crystal  space group  functional  remark  electron effective mass m* [mₑ]
BaPbCl₄  P4/mmm  r2SCAN-L  -  0.48
Mg₂MoO₅  Cmcm  r2SCAN+D3(BJ)-ATM  -  1.40
Zn₂Hg₃Te₅  I4̄m2  DFT (r2SCAN)  doubtful: the gap is so narrow that the bands may be inverted  0.03
RbMgN3O6  R3  DFT (PBEsol)  -  3.38